* Sc<sub>5</sub>SiS<sub>4</sub> (space group I4/m): MACE-MPA-0 (machine-learned potential) E<sub>form</sub> -1.67 eV per atom